crystal	space group	theory	calculated energy gap [eV]
ordered In0.5Al0.5Sb0.0625As0.9375	P222_1	r²SCAN+rVV10	1.04
CaSc2TeO7	Cmcm	DFT-HSE06	3.91